Simulation summary

[r2SCAN+rVV10] Fm-3m PrH2 (111) with a P6_3/mmc Zr2InN (0001) overlayer: work of separation = 2.16 J/m², shortest distance across = 2.12 Å, contact potential = 1.78 eV
[r2SCAN+rVV10] P2_1/c Pb2O3 (100) with a Pnma Sb2S3 (100) overlayer: work of separation = 0.419 J/m², shortest distance across = 2.00 Å, interface dipole = 1.08 eV